Simulation summary

At the ωB97M-V//ωB97X-D3(BJ) level, the gas-phase dissociative ionization e⁻ + SiH(NHtBu)2 → Si(NHtBu)2⁺ + H + 2 e⁻ (remark: not checked against measurements) shows a thermochemical threshold at 0 K of 9.03 eV.

According to LAK on r2SCAN geometries, a Zn atom (neighbours O at 1.94, 1.97, 1.99 and 2.04 Å; nearest metal Ga at 2.80 Å; 5.52 Å from the defect) at an O vacancy holding one H (charge 0; as H on metal; the missing O was bonded to 1 In, 1 Ga and 2 Zn; nearest metals Ga at 1.9 Å, Zn at 2.4 Å, Zn at 2.5 Å, In at 2.9 Å and Ga at 3.4 Å) in amorphous InGaZnO4 cooled from the melt at 270 K/ps (remark: not checked against measurements; a learned potential made the glass; the isotropic part lacks core polarization; this form is never the stable one in HSE06) has a Fermi contact term a_iso for ⁶⁷Zn of -9.7 MHz, a principal ⁶⁷Zn hyperfine coupling constant of smallest magnitude of -5.2 MHz, a principal value of A(⁶⁷Zn) with the second-largest magnitude of -11.5 MHz and a principal ⁶⁷Zn hyperfine coupling constant of largest magnitude of -12.4 MHz.